ordered In0.5Ga1.5Se2Te (Cm, No. 8); PBEsol; hole eff. mass (directional harmonic avg.): 0.663 m_0
C28H22O2S4 (P2_1/c, No. 14), 1.5 GPa; SCC-DFTB+LJ (tight binding); hole eff. mass (directional harmonic avg.): 3.065 m_0
C16H8Br2N2O2 (P2_1/c, No. 14); LDA; hole eff. mass (directional harmonic avg.): 5.187 m_0
CaGaIrTi (F-43m, No. 216); HLE16 (remark: doubtful); hole eff. mass (directional harmonic avg.): 0.758 m_0
ordered BaTe0.5Se0.5S (Pm, No. 6); rev-vdW-DF2 (remark: doubtful: the gap is so narrow that the bands may be inverted); hole eff. mass (directional harmonic avg.): 0.490 m_0
Ag2Se2SiTe2Zn (C2, No. 5); PBEsol+U; hole eff. mass (directional harmonic avg.): 0.154 m_0
CrCs3O8 (I-42m, No. 121); r2SCAN; hole eff. mass (directional harmonic avg.): 6.425 m_0; maximum spin magnetic moment on a single atom: 1.317 Bohr magnetons
Cu2GeS3TeZn (P1, No. 1), P1 ordered phase, 42% dissimilar pairs; r2SCAN (remark: doubtful: the gap is so narrow that the bands may be inverted); hole eff. mass (directional harmonic avg.): 0.438 m_0
Li3AsO4 (lithium orthoarsenate) (P-43n, No. 218); r2SCAN; hole eff. mass (directional harmonic avg.): 1.771 m_0
Na2MgH4 (I4/mmm); HSE06 (remark: doubtful); hole eff. mass (directional harmonic avg.): 0.957 m_0; single-crystal elastic constant C11: 62.26 GPa; VRH Poisson's ratio: 0.195; aggregate shear-wave velocity V_S: 4.138 km/s; elastic Debye temperature θ_D: 588.5 K
CCl3F3Si (C2/m), at 3 GPa; r²SCAN+D4; hole eff. mass (directional harmonic avg.): 2.006 m_0
C10H2Cl2O2S2 (C2/c, No. 15); rVV10; hole eff. mass (directional harmonic avg.): 1.578 m_0
CaHfN2 (I4_1/amd, No. 141); r2SCAN; hole eff. mass (directional harmonic avg.): 0.605 m_0; 50th-percentile optical transition energy: 5.034 eV
LiO6RhSi2 (R3, No. 146); SOGGA (remark: doubtful); hole eff. mass (directional harmonic avg.): 3.000 m_0
F6Pb2Zn (I4/mmm, No. 139); LDA; hole eff. mass (directional harmonic avg.): 1.134 m_0
ordered ZnS0.75Te0.125Se0.125 (Pm, No. 6); PBEsol; hole eff. mass (directional harmonic avg.): 0.390 m_0; 50th-percentile optical transition energy: 5.687 eV
RhC6N6H3 (P-31m, No. 162), +2.4% (0001) biaxial strain; PBEsol; hole eff. mass (directional harmonic avg.): 3.261 m_0; strain energy: 0.491 meV atom⁻¹; avg. in-plane stress (+ = tension): 0.342 GPa
ordered In0.375Ga0.625Se0.625S0.375 (P3m1, No. 156), -0.75% (0001) biaxial strain; r²SCAN+D3(BJ); hole eff. mass (directional harmonic avg.): 0.409 m_0; strain energy: 1.122 meV atom⁻¹; avg. in-plane stress (+ = tension): -0.887 GPa
Ba2Y2O5 (P4/mmm); TM (remark: doubtful); hole eff. mass (directional harmonic avg.): 1.283 m_0
MgSe (magnesium selenide) (R-3m, No. 166); r²SCAN+D3(BJ); hole eff. mass (directional harmonic avg.): 0.919 m_0
AuKO8Se2 (P-1, No. 2), cell parameters taken from KAuS2O8; LDA; hole eff. mass (directional harmonic avg.): 2.142 m_0
MgMnSe2 (P-4m2, No. 115), +2% (001) biaxial strain; AM05; hole eff. mass (directional harmonic avg.): 0.404 m_0; maximum spin magnetic moment on a single atom: 4.464 Bohr magnetons
Al2Ga2NP3 (Cm, No. 8), (100)-plane biaxial strain: +2%, cell clamped out of plane; TPSS; hole eff. mass (directional harmonic avg.): 0.266 m_0
TiO2 (titanium(IV) oxide) (P6_3/mmc, No. 194); PBEsol (remark: doubtful); hole eff. mass (directional harmonic avg.): 1.412 m_0 [experiment: TiO2 (anatase, I41/amd): hole mass = 0.8 m_e]
AlGa2In3P6 (Pm, No. 6), 1.5 GPa; r2SCAN; hole eff. mass (directional harmonic avg.): 0.264 m_0
F5GaZn (Immm, No. 71), uniaxially strained by +1.5% along [100]; PBEsol; hole eff. mass (directional harmonic avg.): 1.907 m_0; stress along the uniaxial loading direction (positive for tension): 3.338 GPa
O3SSn (P2_1/m, No. 11), cell parameters taken from PbSO3; TPSS; hole eff. mass (directional harmonic avg.): 1.280 m_0
AsS2 (C2/m), +2% uniaxial strain along [010]; rev-vdW-DF2; hole eff. mass (directional harmonic avg.): 0.439 m_0; strain energy: 1.990 meV atom⁻¹; stress along the uniaxial loading direction (positive for tension): 1.404 GPa
ScO2 (scandium dioxide) (C2/m, No. 12), (001)-plane biaxial strain: +2.4%, cell clamped out of plane; r2SCAN; hole eff. mass (directional harmonic avg.): 1.983 m_0; avg. in-plane stress (+ = tension): 9.536 GPa
C16H16N2S4 (P-1); r²SCAN+D3(BJ) (remark: doubtful); hole eff. mass (directional harmonic avg.): 6.391 m_0
F4HLi5 (R-3m, No. 166), +3% (0001) biaxial strain; PBEsol; hole eff. mass (directional harmonic avg.): 1.564 m_0; strain energy: 6.656 meV atom⁻¹; avg. in-plane stress (+ = tension): 4.208 GPa
CsSScSe (R3m, No. 160); r2SCAN; hole eff. mass (directional harmonic avg.): 0.493 m_0; VRH shear modulus G: 28.48 GPa; VRH-averaged elastic modulus E: 70.91 GPa; single-crystal elastic constant C11: 84.46 GPa; single-crystal elastic constant C12: 24.92 GPa